Calculated properties

compound  system  method  volume change [%]
L10 CoPt  at p = 3 GPa  DFT-PBEsol  -1.140